{"formula": "B-Ta2O5", "sg": "C2/c", "case": "interstitial Pd", "xc": "HSE06 hybrid DFT", "remark": "further charges may be stable", "emission bandwidth at 300 K for hole capture by a center of charge +1 [eV]": 0.74}
{"formula": "Y₅Pt₃(101̄1) surface", "sg": "P6₃/mcm", "case": "terminated by Y over Pt", "xc": "r2SCAN meta-GGA", "WF [eV]": 2.97}
{"formula": "α-quartz SiO₂", "case": "boron substitutional on silicon paired with a hafnium substitutional on silicon", "xc": "HSE06 hybrid DFT", "remark": "the host may rearrange around B_Si–Hf_Si(+1)", "magnetic moment (q = +1) [Bohr magnetons]": 2}
{"formula": "Tl₃Cu₃Ta₂S₈", "sg": "C2", "case": "interstitial hydrogen atom, in the growth that favours it most", "xc": "r²SCAN+rVV10 with HSE06 band edges", "defect formation energy at mid-gap [eV]": 1.65}
{"formula": "ordered Ba₀.₈Ca₀.₂S(101̄4) surface", "sg": "R3̄m", "case": "terminated by S over Ba, S and Ba", "xc": "r²SCAN+rVV10", "specific surface energy [J/m²]": 0.74}
{"formula": "AgMg2InTe4", "sg": "I-42m", "case": "F on Te's site", "xc": "HSE06 hybrid DFT", "remark": "further charges may be stable", "trap level E_t − E_v (+1/-1) [eV]": 1.27, "trap depth E_c − E_t (+1/-1) [eV]": 0.79}
{"formula": "LaSiBO₅ stillwellite", "sg": "P3₁", "case": "boron-on-silicon antisite", "xc": "r²SCAN with HSE06 band edges", "number of unpaired spins in charge state +1": 0.00, "number of unpaired spins in charge state 0": 1, "number of unpaired spins in charge state -1": 0.00}
{"formula": "Ag₂CdSiTeSe₃", "sg": "Cm", "case": "tellurium vacancy", "xc": "r²SCAN+rVV10 with HSE06 band edges", "0–0 transition energy for electron capture starting from charge state +2 [eV]": 0.87, "Franck-Condon shift d_FC for capture of an electron by a center of charge +2 [eV]": 0.84, "average phonon energy ⟨ħω⟩ for electron trapping at a defect of charge +2 [meV]": 14, "S (Huang–Rhys, lower bound) for e⁻ capture at q = +2": 58.4, "classical NMP barrier (e⁻ capture, initial charge state +2) [eV]": 0.00}